Calculated properties

r2SCAN on HSE06 geometries predicts that Ti on Hf's site in HfO2 (space group Pca21) (charge -1, spin 1/2, about C1 symmetry, nucleus: O with 1 Ti at 2.03 Å and 2 Hf at 2.10 Å, 2.03 Å from the atom with the most spin) (remark: the electron may be partly the host's own; in a test radical the isotropic part was over 25% off the all-electron value) has a ¹⁷O hyperfine coupling (A_xx + A_yy + A_zz)/3 of 2.96 MHz and a uniaxial hyperfine constant b of the oxygen-17 nucleus (A∥ = a + 2b) of -1.59 MHz.
PBEsol on HSE06 geometries predicts that zirconium-site germanium paired with zirconium-site titanium in m-zirconium oxide (charge +1, spin 1/2, about C1 symmetry, nucleus: O with 1 Ti at 1.91 Å and 2 Zr at 2.11 to 2.14 Å, 2.57 Å from the atom with the most spin) (remark: a lower, rearranged state exists) has a ¹⁷O hyperfine coupling (A_xx + A_yy + A_zz)/3 of -2.97 MHz, a uniaxial hyperfine constant b of the oxygen-17 nucleus (A∥ = a + 2b) of -4.09 MHz, an eQV_zz/h at the ¹⁷O nucleus of -1.24 MHz and a Voronoi spin population of the atom of 0.024 electrons.